| formula | symmetry | method | nearest-neighbour H–O distance [angstrom] | nearest-neighbour Si–O distance [angstrom] | nearest-neighbour U–O distance [angstrom] | nearest-neighbour Ca–O distance [angstrom] |
|---|---|---|---|---|---|---|
| CaU2Si2O10(OH)2·5H2O | P21 | DFT-r2SCAN | 0.97 | 1.61 | 1.82 | 2.37 |